Simulation summary

Calculations on the (1 0 0) face of orthorhombic Ga3PtSr (#63) (d_slab = 9.4 Å) with HSEsol yield a work function Φ of 3.9 eV.